Crystal & Space group & Method & Remark & Formation energy from the elements [eV atom⁻¹] & expt. \\
\hline
PdTe2 & P-3m1 & DFT-LDA & doubtful: it includes the strain energy of another functional's geometry & -0.3 & formation enthalpy -75.75 kJ/mol, or -0.2617 eV/atom (298.15 K, solution calorimetry) \\
FeCoNi2B4 & No. 6 & r2SCAN meta-GGA & doubtful: it includes the strain energy of another functional's geometry & -0.2 & - \\